Computed values

orthorhombic ordered Sn₀.₅Ge₀.₅S (Pmn2₁) by r2SCAN -> calculated Kane energy of the transition across the least direct gap 0.64 eV, calculated height of the onset of absorption above the band gap 0.43 eV
PbSnS2 (Pmc21) by r2SCAN, averaged at 300 K -> mean hole mass 0.49 mₑ
rhombohedral ThNI (thorium nitride iodide) (R3̄m) by r2SCAN+rVV10 -> density-of-states mass of the electrons 0.64 mₑ, electron mass in the lightest direction 0.68 mₑ, electron mass in the heaviest direction 0.68 mₑ, electrons' distance to the next band at their edge 1.20 eV, density-of-states mass of the holes 3.02 mₑ, hole mass in the lightest direction 0.68 mₑ
BaGe2 (Fd-3m) by r2SCAN -> density 6.18 g/cm³, energy above competing phases 236 meV/atom, cohesive energy 3.66 eV/atom, states at Fermi level 0.40 per eV per atom; vs measured: BaGe2 (orthorhombic BaSi2 type, Pnma): density = 5.14 g/cm³
orthorhombic magnesium hafnium boride MgHfB₄ (Immm) by r2SCAN -> energy of formation -0.57 eV/atom
trigonal zinc zirconium nitride ZnZrN₂ (P3m1) by r2SCAN+D4 -> density 5.86 g/cm³
NaLiS (P4/nmm) by the Bethe-Salpeter equation (on r2SCAN's bands) -> binding energy of the lowest singlet exciton by the Bethe-Salpeter equation 0.365 eV, height of the first bright exciton above the lowest singlet 0.000 meV, total oscillator strength of the first bright exciton 3.22 per nm³, height of the lowest singlet exciton above the lowest triplet 56.2 meV
rhombohedral sodium thallium oxide NaTlO₂ (R3̄m) by r2SCAN -> density-of-states mass of the electrons 0.26 mₑ, electron mass in the lightest direction 0.26 mₑ, electron mass in the heaviest direction 0.29 mₑ, electrons' distance to the next band at their edge 4.82 eV, density-of-states mass of the holes 5.33 mₑ, hole mass in the lightest direction 2.06 mₑ
YbB2 (P6/mmm) by r2SCAN (remark: the magnetic order is undecided) -> net moment 0.00 μB/atom
cubic iridium arsenide Ir₂As (Fm3̄m) by isotropic Eliashberg theory in r2SCAN -> superconducting temperature by isotropic Eliashberg theory in r2SCAN 0.0 K
tetragonal beryllium aluminum sulfide BeAl₂S₄ (I4̄2m) by r2SCAN -> density 2.36 g/cm³, energy above competing phases -12 meV/atom, cohesive energy 4.51 eV/atom
orthorhombic lanthanum magnesium oxide La₂MgO₄ (Cmce) by r2SCAN+rVV10, averaged at 300 K -> mean hole mass 2.75 mₑ
Rb3Nb(O2)4 (I-42m) by r2SCAN -> hydrostatic piezoelectric coefficient 0.0 pC/N, largest piezoelectric shear coefficient 28.1 pC/N
trigonal Cu₃Ge₄Te₂I₇ (P3m1) by HSE06+D3 -> volume 28.7 Å³/atom
orthorhombic intermetallic NbW (Imma) by r2SCAN -> volume 16.8 Å³/atom
rhombohedral thallium dysprosium copper telluride Tl₂DyCuTe₃ (R3m) by r2SCAN -> density 7.58 g/cm³, energy above competing phases 15 meV/atom